Simulation summary

formula  symmetry  case  theory  remark  anisotropic ¹⁸³W hyperfine coupling constant b (A∥ = a + 2b) [MHz]
ZrHfO₄  Pc  Ga–W defect pair (Ga(Hf)–W(Hf)), polar orthorhombic phase, Hf and Zr in alternate (001) planes, charge 0, spin 1/2, about C1 symmetry, nucleus: W with 7 O at 1.89 to 2.28 Å, part of the defect and with the most spin  PBEsol on HSE06 geometries  transition-metal guests' couplings missed their lab check; the orbital term is left out, and may be large; the isotropic part lacks core polarization  -33.7
monoclinic HfO2  P21/c  S on O's site next to W on Hf's site, charge -1, spin 3/2, on the O site with 3 Hf at a mean 2.08 Å, about C1 symmetry, nucleus: W with 5 O at 2.02 to 2.20 Å and 1 S at 2.29 Å, part of the defect and with the most spin  PBEsol on HSE06 geometries  transition-metal guests' couplings missed their lab check; the orbital term is left out, and may be large; the isotropic part lacks core polarization  2.14